First-principles data

| compound | symmetry | system | functional | remark | result |
|---|---|---|---|---|---|
| Ga-III | I4/mmm | - | r2SCAN-L | - | average DOS within approximately ±0.4 eV of the Fermi level 0.390 states/eV per atom |
| Re3P4 | P-1 | neutral P vacancy (next to 5 Re), 35-atom cell | r²SCAN | - | average outward displacement of the defect's nearest neighbors 0.057 Å; largest displacement magnitude among host-lattice atoms 0.111 Å |
| La2YSb2 | #127 | - | MN15-L | - | average DOS within approximately ±0.4 eV of the Fermi level 0.882 states/eV per atom |
| Ag2CdSnS4 | Pmn21 | Pb substituting for Ag, 1 in 8 | r2SCAN+SOC | doubtful: it includes the strain energy of another functional's geometry | ΔE_sub 0.85 eV |
| Chevrel-phase YMo6S8 | R-3 | neutral S vacancy (next to 4 Mo), 30-atom cell | GFN1-xTB (tight binding) | - | average DOS within approximately ±0.4 eV of the Fermi level 0.679 states/eV per atom |
| MgV2Cl6 | #12 | sheet, 1 layer | rVV10 | not the ground state | largest atomic spin magnetic moment 2.585 Bohr magnetons |
| TiRh3 | #221 | (111)-oriented surface, 6.6 Å film | optB88-vdW | doubtful: it includes the strain energy of another functional's geometry | surface formation energy 2.49 J m-2 |
| W2B3 | #44 | (100)-oriented surface, 7.6 Å film | r²SCAN | - | surface formation energy 3.55 J m-2 |
| LaCuO3 | #167 | substitutional vanadium impurity at the La site, 1 in 8 | HSE | - | average DOS within approximately ±0.4 eV of the Fermi level 0.197 states/eV per atom |
| Rb2MnCl6 | #225 | I_Cl, 1 in 24 | PBEsol+DMFT | - | maximum long-time d-shell magnetic moment in the paramagnetic phase 3.340 Bohr magnetons; maximum instantaneous local moment of a d shell 3.546 Bohr magnetons |
| YbPd2Si2 | #139 | neutral Va_Si, 25-atom cell, from the pure elements | GGA-PBEsol | - | E_form 2.18 eV |
| rocksaline MgMoN2 | - | - | GGA-PBEsol | - | hole effective mass mh* harmonically averaged over directions 0.408 m_0 |
| wurtzite MgSe | - | Ir_Mg, 1 in 36 | mBEEF | - | total spin magnetic moment of the cell 2.994 Bohr magnetons; largest atomic spin magnetic moment 1.822 Bohr magnetons |
| PH4I | P4/nmm | Mo substituting for P, 1 in 8 | DSH | - | calculated width of the largest electronic gap close to EF 3.913 eV; calculated gap between the highest occupied and lowest unoccupied levels 3.913 eV; total spin magnetic moment of the cell 1 Bohr magnetons; largest atomic spin magnetic moment 1.103 Bohr magnetons |
| Cu2Al3 | #164 | Be_Al (6-fold site), 1 in 18 | OFR2 | - | average DOS within approximately ±0.4 eV of the Fermi level 0.251 states/eV per atom |
| Cs4CrTe4 | I-42m | (110) surface, 21.2 Å film | HSE | - | magnetization M 0.22 μ_B/atom |
| HfNbTi2C4 | #8 | - | GGA-PBEsol | - | average volume per atom 10.8 Å³ per atom |
| In4Ga3Sb7 | #44 | neutral Va_Sb (site 7 of 7), 28-atom cell | r2SCAN+D4 | - | calculated gap between the highest occupied and lowest unoccupied levels 0.000 eV |
| ordered Mg0.2Cd0.8O | #87 | - | optPBE-vdW | - | E_f -1.51 eV/atom |
| Ba2RuRhGe2 | #115 | Pt_Rh, 1 in 4 | HSE | doubtful: it relaxed to a cell whose proportions differ from the given one's by over 8% | average DOS within approximately ±0.4 eV of the Fermi level 0.538 states/eV per atom |
| HfZrV2Se8 | #12 | - | r²SCAN | - | magnetization M 0.19 μ_B/atom |
| CeFeSi | P4/nmm | neutral antisite cerium on the iron sublattice, 24-atom supercell | GGA-PBEsol | - | average DOS within approximately ±0.4 eV of the Fermi level 2.207 states/eV per atom |
| Sc5CO5 | #12 | neutral Sc_i, 33-atom cell, from the pure elements | DFT-LDA | doubtful: it includes the strain energy of another functional's geometry | E_form -2.02 eV |
| ScGa2N3 | #36 | (110)-oriented surface, 9.7 Å film | HSE | - | calculated Eg 3.29 eV |